Computed values

At the r2SCAN+rVV10 level, (C$_{2}$H$_{6}$OS)(CHBr$_{3}$) [No. 9] shows a S 3p electron count per atom (filled states) of 2.7, a normalized first moment of the occupied S 3p projected density of states about the VBM of -4.35 eV, a Br 4p electron count per atom (filled states) of 5.0 and a normalized first moment of the occupied Br 4p projected density of states about the VBM of -2.33 eV. According to r²SCAN, Tb(HCO$_{2}$)$_{3}$ [No. 160] has an O 2p electron count per atom (filled states) of 4.7 and a normalized first moment of the occupied O 2p projected density of states about the VBM of -3.20 eV. According to r2SCAN+rVV10, C5H5CoN7O2 [P21/c] has a Co 3d electron count per atom (filled states) of 7.3, a normalized first moment of the occupied Co 3d projected density of states about the VBM of -1.88 eV, a C 2p electron count per atom (filled states) of 2.5, a normalized first moment of the occupied C 2p projected density of states about the VBM of -5.76 eV, an O 2p electron count per atom (filled states) of 4.8 and a normalized first moment of the occupied O 2p projected density of states about the VBM of -4.97 eV. According to r²SCAN, Pd12Bi3Sb [P4/mmm] has a Sb 5s electron count per atom (filled states) of 1.6, an E$_{F}$-referenced center of mass of the occupied Sb 5s partial DOS of -10.17 eV, a Sb 5p electron count per atom (filled states) of 3.1 and an E$_{F}$-referenced center of mass of the occupied Sb 5p partial DOS of -5.02 eV. According to r2SCAN+rVV10, SiCH2Cl3 [P21/c] has a Si 3p electron count per atom (filled states) of 1.9, a C 2p electron count per atom (filled states) of 3.5, a normalized first moment of the occupied C 2p projected density of states about the VBM of -3.37 eV, a H 1s electron count per atom (filled states) of 0.7, a normalized first moment of the occupied H 1s projected density of states about the VBM of -4.12 eV and a Cl 3p electron count per atom (filled states) of 5.4. According to r²SCAN, ZrTiCSe [No. 187] has a Zr 4d electron count per atom (filled states) of 3.0, an E$_{F}$-referenced center of mass of the occupied Zr 4d partial DOS of -3.48 eV, a Ti 3d electron count per atom (filled states) of 2.8, an E$_{F}$-referenced center of mass of the occupied Ti 3d partial DOS of -2.86 eV, a C 2p electron count per atom (filled states) of 3.4 and an E$_{F}$-referenced center of mass of the occupied C 2p partial DOS of -3.48 eV. At the r²SCAN level, CaMg$_{3}$In$_{2}$ [No. 12] shows an In 5s electron count per atom (filled states) of 1.6, an E$_{F}$-referenced center of mass of the occupied In 5s partial DOS of -5.53 eV, an In 5p electron count per atom (filled states) of 3.4 and an E$_{F}$-referenced center of mass of the occupied In 5p partial DOS of -1.96 eV. According to r²SCAN, Y$_{2}$RhSbO$_{7}$ [No. 74] has a Sb 5p electron count per atom (filled states) of 1.1, a normalized first moment of the occupied Sb 5p projected density of states about the VBM of -7.10 eV, an O 2p electron count per atom (filled states) of 5.0 and a normalized first moment of the occupied O 2p projected density of states about the VBM of -4.67 eV. At the r²SCAN level, Sb$_{7}$O$_{5}$F$_{11}$ [No. 5] shows a F 2p electron count per atom (filled states) of 5.6 and a normalized first moment of the occupied F 2p projected density of states about the VBM of -3.50 eV. At the r²SCAN level, LaAg2GeSi [I4mm] shows a Ge 4s electron count per atom (filled states) of 1.4, an E$_{F}$-referenced center of mass of the occupied Ge 4s partial DOS of -8.92 eV, a Ge 4p electron count per atom (filled states) of 3.1, an E$_{F}$-referenced center of mass of the occupied Ge 4p partial DOS of -2.99 eV, a Si 3p electron count per atom (filled states) of 3.1 and an E$_{F}$-referenced center of mass of the occupied Si 3p partial DOS of -3.18 eV. According to r²SCAN, BaCuZnGa [No. 160] has a Ga 4s electron count per atom (filled states) of 1.6, an E$_{F}$-referenced center of mass of the occupied Ga 4s partial DOS of -6.37 eV, a Ga 4p electron count per atom (filled states) of 3.3 and an E$_{F}$-referenced center of mass of the occupied Ga 4p partial DOS of -2.43 eV. At the r2SCAN+U level, Ba2MnNbO6 [I4/mmm] shows a Ba 5p electron count per atom (filled states) of 5.9, a normalized first moment of the occupied Ba 5p projected density of states about the VBM of -11.12 eV, a Mn 3d electron count per atom (filled states) of 4.9, a normalized first moment of the occupied Mn 3d projected density of states about the VBM of -3.87 eV, a Nb 4d electron count per atom (filled states) of 2.6 and a normalized first moment of the occupied Nb 4d projected density of states about the VBM of -4.27 eV. According to r²SCAN, double perovskite Sr$_{2}$YbRuO$_{6}$ has an Yb 5d electron count per atom (filled states) of 1.3, a normalized first moment of the occupied Yb 5d projected density of states about the VBM of -3.08 eV, an Yb 4f electron count per atom (filled states) of 13, a normalized first moment of the occupied Yb 4f projected density of states about the VBM of -1.42 eV, a Ru 4d electron count per atom (filled states) of 5.5 and a normalized first moment of the occupied Ru 4d projected density of states about the VBM of -4.17 eV. At the r2SCAN+U level, Na2CrSiO4(CO3) [P21/m] shows an O 2p electron count per atom (filled states) of 4.9 and a normalized first moment of the occupied O 2p projected density of states about the VBM of -3.19 eV. According to r2SCAN+U, CuRu$_{3}$O$_{12}$ [No. 161] has a Cu 3d electron count per atom (filled states) of 9.4, a normalized first moment of the occupied Cu 3d projected density of states about the VBM of -2.70 eV, a Ru 4d electron count per atom (filled states) of 5.1, a normalized first moment of the occupied Ru 4d projected density of states about the VBM of -7.35 eV, an O 2p electron count per atom (filled states) of 4.6 and a normalized first moment of the occupied O 2p projected density of states about the VBM of -4.54 eV. According to r²SCAN, YTa2Fe2 [I4/mmm] has an Y 4d electron count per atom (filled states) of 2.1, an E$_{F}$-referenced center of mass of the occupied Y 4d partial DOS of -2.06 eV, a Ta 5d electron count per atom (filled states) of 4.1, an E$_{F}$-referenced center of mass of the occupied Ta 5d partial DOS of -2.06 eV, a Fe 3d electron count per atom (filled states) of 6.9 and an E$_{F}$-referenced center of mass of the occupied Fe 3d partial DOS of -1.90 eV. At the r²SCAN level, AgBi(CO$_{3}$)$_{2}$ [No. 15] shows an Ag 4d electron count per atom (filled states) of 9.9, a normalized first moment of the occupied Ag 4d projected density of states about the VBM of -1.54 eV, a Bi 6s electron count per atom (filled states) of 1.9, a normalized first moment of the occupied Bi 6s projected density of states about the VBM of -8.90 eV, a Bi 6p electron count per atom (filled states) of 1.2 and a normalized first moment of the occupied Bi 6p projected density of states about the VBM of -5.49 eV. At the r2SCAN+rVV10 level, BaSrPI [No. 160] shows a Ba 5p electron count per atom (filled states) of 6.0, a normalized first moment of the occupied Ba 5p projected density of states about the VBM of -12.62 eV, a P 3p electron count per atom (filled states) of 5.0, a normalized first moment of the occupied P 3p projected density of states about the VBM of -0.33 eV, an I 5p electron count per atom (filled states) of 5.7 and a normalized first moment of the occupied I 5p projected density of states about the VBM of -3.44 eV. According to r²SCAN, LiBaLaTeO$_{6}$ [No. 216] has a Te 5s electron count per atom (filled states) of 0.7, a normalized first moment of the occupied Te 5s projected density of states about the VBM of -8.67 eV, a Te 5p electron count per atom (filled states) of 1.2, a normalized first moment of the occupied Te 5p projected density of states about the VBM of -4.85 eV, an O 2p electron count per atom (filled states) of 5.1 and a normalized first moment of the occupied O 2p projected density of states about the VBM of -1.90 eV. At the r²SCAN level, Li2TaNbS4 [P-6m2] shows a Ta 5d electron count per atom (filled states) of 4.0, a Nb 4d electron count per atom (filled states) of 4.2, a normalized first moment of the occupied Nb 4d projected density of states about the VBM of -3.75 eV, a S 3p electron count per atom (filled states) of 4.7 and a normalized first moment of the occupied S 3p projected density of states about the VBM of -4.83 eV. According to r²SCAN, Dy(IO3)3 [P21/c] has a Dy 5d electron count per atom (filled states) of 1.1, a normalized first moment of the occupied Dy 5d projected density of states about the VBM of -3.15 eV, an I 5p electron count per atom (filled states) of 2.2, a normalized first moment of the occupied I 5p projected density of states about the VBM of -4.91 eV, an O 2p electron count per atom (filled states) of 4.9 and a normalized first moment of the occupied O 2p projected density of states about the VBM of -2.14 eV. At the r²SCAN level, La$_{2}$Pd$_{3}$SnGe$_{4}$ [No. 115] shows a La 5d electron count per atom (filled states) of 2.1, an E$_{F}$-referenced center of mass of the occupied La 5d partial DOS of -2.70 eV, a La 4f electron count per atom (filled states) of 0.2, an E$_{F}$-referenced center of mass of the occupied La 4f partial DOS of -1.84 eV, a Pd 4d electron count per atom (filled states) of 9.2 and an E$_{F}$-referenced center of mass of the occupied Pd 4d partial DOS of -3.69 eV. At the r2SCAN+U level, MnHfV2O6 [P1] shows an O 2p electron count per atom (filled states) of 5.0 and a normalized first moment of the occupied O 2p projected density of states about the VBM of -4.43 eV. At the r2SCAN+rVV10 level, KHPo [No. 6] shows a K 3p electron count per atom (filled states) of 6.0, an E$_{F}$-referenced center of mass of the occupied K 3p partial DOS of -14.16 eV, a H 1s electron count per atom (filled states) of 1.0, an E$_{F}$-referenced center of mass of the occupied H 1s partial DOS of -7.19 eV, a Po 6p electron count per atom (filled states) of 4.7 and an E$_{F}$-referenced center of mass of the occupied Po 6p partial DOS of -1.34 eV.